DFT results

compound	system	functional	remark	result
monoclinic ZrO2(010) between TiN(001) electrodes with 5.5 more O per nm²	Ti atom (bonded to 1 O at 2.05 Å and 5 N at 2.08 to 2.15 Å; bonded to the added O; 4.2 Å into the electrode from the electrode's other outer plane) at interstitial O (2.4 Å into the electrode from the electrode's outer plane) in a stack	r2SCAN ΔSCF	atoms' shifts narrowly missed their lab check; one small model of the interface; includes a wider rearrangement of the stack; atoms move off their sites	Ti 2p chemical shift relative to the same atom in the absence of the defect 0.11 eV
orthorhombic Hf0.5Zr0.5O2 thin film between (111)-oriented TiN electrodes, with 5.6 additional oxygen atoms per square nanometer	Ti atom (bonded to 3 N at 1.99 to 2.08 Å, 2 O at 2.17 to 2.27 Å and 1 Cl at 2.45 Å; bonded to the added Cl; in the electrode's outer plane that the polarization points towards) at interstitial Cl (1.5 Å into the orthorhombic Hf0.5Zr0.5O2 from the electrode's outer plane that the polarization points towards) in a stack	PBEsol ΔSCF on r2SCAN geometries	atoms' shifts narrowly missed their lab check; one small model of the interface; the oxide has a head-to-head domain wall; includes a wider rearrangement of the stack; atoms move off their sites	Ti 2p chemical shift relative to the same atom in the absence of the defect -0.30 eV; initial-state term of ΔEB(Ti 2p) relative to the same atom in the defect-free model -0.39 eV; screening part of the defect-induced Ti 2p core-level shift (same atom, with vs. without the defect) 0.09 eV
rutile TiO2	substitutional osmium impurity at the titanium site (Os_Ti), charge +4, atom: Ti with 6 O at 1.87 to 2.13 Å, 3.7 Å from the defect	HSE06 ΔSCF on r2SCAN geometries	such values missed their lab check, which had only other elements	Ti 2p core-level binding energy shift from the defect-free crystal -0.12 eV
4H-SiC	titanium–chlorine defect pair (Ti_Si–Cl_C), 4H polytype, charge +3, on the C site with 4 Si at 1.89 Å and the Si site with 4 C at 1.88 to 1.89 Å, atom: Ti with 4 C at 1.96 to 2.18 Å, 1 Cl at 2.53 Å and 3 Si at 2.59 Å, part of the defect	HSE06 ΔSCF on r2SCAN geometries	such values missed their lab check, which had only other elements	Ti 2p core-level binding energy shift relative to substitutional Ti on the Si site in charge state 0 1.05 eV